First-principles data

According to r²SCAN+rVV10, K2P2S6 [Immm] has an elastic tensor component C44 of 10.0 GPa, an elastic tensor component C55 of 1.7 GPa and an elastic tensor component C66 of 4.9 GPa.